Computed values

DFT-PBEsol gives FeIr5 [Cmmm] (-1.2% uniaxial strain along [100]) a net magnetization of 0.00 μB/atom.